Computed values

monoclinic Mo1 Se4 Te4 W3 (#6) / DFT (LDA) / formation energy: -0.34 eV/atom
rhombohedral Ge1 La8 S3 Se4 (#166), neutral La vacancy defect (next to 3 S and 3 Se), 32-atom supercell, referenced to the pure elements / vdW-DF3-opt2 (remark: doubtful: it includes the strain energy of another functional's geometry) / formation energy: 2.55 eV
Ba2AuSb, (110) film, about 12 Å thick (on the ordered crystal's own axes), with P for the outermost Sb / DFT-HSE06 / ionization potential: 3.02 eV
trigonal Mo1 Ta5 (#164) / r²SCAN+SOC / computed band gap: 0.00 eV
tetragonal Ir3 Rh2 (#139), neutral Ir vacancy defect (next to 4 Ir and 8 Rh), 25-atom supercell, Rh-rich conditions / optB88-vdW (remark: doubtful: it includes the strain energy of another functional's geometry) / formation energy: 1.30 eV
tetragonal Cl1 Mn1 O3 Sr2 (100) surface (#129), 3.9 Å thick film / PET-OMat-S (machine-learned potential) / surface energy: 0.63 J/m2
orthorhombic Al4 In1 Sb5 (#44) / r²SCAN+D4 (remark: doubtful: it includes the strain energy of another functional's geometry) / formation energy: -0.22 eV/atom
Mg2TiIr5B2 (P4/mbm), Zr substituting for Ti, 1 in 4 / DFT-HSE06 / substitution energy: 0.96 eV
rhombohedral C7 Ta4 Ti3 (#160) / vdW-DF2 / density of states within about 0.4 eV of the Fermi level: 0.301 states/eV per atom
NaLi2Sb (Fm-3m), (110) surface, 7.2 Å film / DFT-PBEsol / ionization potential: 3.86 eV
YWN3 (C2/m), (010) surface, 3.6 Å film / MS-PBEl / electron affinity: 4.00 eV
monoclinic Au1 Ca4 Pt1 (001) surface (#15), 10.9 Å thick film / DFT-HSE06 / computed band gap: 0.00 eV
CrFePd6 (P4/mmm) / MS-PBEl / magnetic moment: 0.96 μB/atom
tetragonal Ge2 Rh1 Y1 Zn1 (100) surface (#119), 4.0 Å thick film / DFT-HSE06 / computed band gap: 0.00 eV
trigonal C5 Si3 Ta1 Ti1 (#156), neutral C vacancy defect (site 1 of 5), cell size N_atoms = 40 / WC / density of states within about 0.4 eV of the Fermi level: 0.202 states/eV per atom
trigonal Pd7 Pt2 (11-20) surface (#162), 9.5 Å thick film / DFT-PBEsol / work function: 5.20 eV